Simulation summary

TiGe$_3$O$_8$ (P2/m), point defect V$_{\mathrm{Ge}}^{×}$ (site 1 of 2), relative to the pure elements, supercell of 48 atoms by PET-OMat-S (machine-learned potential) → formation energy E$_f$ 10.7 eV
Mg$_3$Cd$_5$Te$_8$ (Pm), point defect V$_{\mathrm{Mg}}^{×}$ (site 1 of 3), relative to the pure elements, supercell of 32 atoms by r2SCAN+D3(BJ)-ATM (remark: doubtful: it includes the strain energy of another functional's geometry) → formation energy E$_f$ 4.2 eV
Sc$_{10}$As$_3$Se$_3$ (P31m), point defect V$_{\mathrm{Sc}}^{×}$ (5-fold site), relative to the pure elements, supercell of 48 atoms by DFT (LDA) (remark: doubtful: it includes the strain energy of another functional's geometry) → formation energy E$_f$ 1.9 eV
Mg3Y3PtCuZn (P3), neutral Mg vacancy, 27-atom cell, from the pure elements by hybrid DFT (HSE06) (remark: doubtful: it includes the strain energy of another functional's geometry) → formation energy E$_f$ 1.6 eV
MgSnO2 (Aem2), neutral Sn vacancy, 32-atom cell, from the pure elements by PET-MAD-S 1.6+D3(BJ) (machine-learned potential) → formation energy E$_f$ 0.4 eV
LaRh$_2$Cu$_4$ (I4/mmm), point defect V$_{\mathrm{La}}^{×}$, relative to the pure elements, supercell of 28 atoms by hybrid DFT (HSE06) (remark: doubtful: it includes the strain energy of another functional's geometry) → formation energy E$_f$ 3.0 eV
ZnIrF6 (R-3), neutral Zn-on-Ir antisite, 32-atom cell, from the pure elements by MACE-MPA-0 (machine-learned potential) → formation energy E$_f$ -1.7 eV
ZrRuCoGa (F-43m), point defect V$_{\mathrm{Ga}}^{×}$, relative to the pure elements, supercell of 32 atoms by DFT (PBEsol) → formation energy E$_f$ 4.3 eV